DFT results

Crystal  Symmetry  Method  Average volume of titanium atoms by Bader partitioning [Å³]  Average volume of nickel atoms by Bader partitioning [Å³]  Average volume of rhodium atoms by Bader partitioning [Å³]
Ti2Ni5Rh  Pbam, No. 55  r2SCAN  8.8  12.2  16.1